When gaseous WO2S (name: dioxosulfidotungsten) is calculated with ωB97M-V without VV10//ωB97X-D3(BJ), the dipole moment is 4.71 D. We ran PBE0-D3(BJ) on gaseous YF3 and found that its dipole moment is 0.00 D, its HOMO energy is -10.54 eV, its theoretical HOMO-LUMO gap is 8.27 eV, its zero-point energy is 12.4 kJ/mol, its standard entropy at 298 K is 311 J/(mol K) and its harmonic wavenumber of the strongest infrared band is 589 cm-1.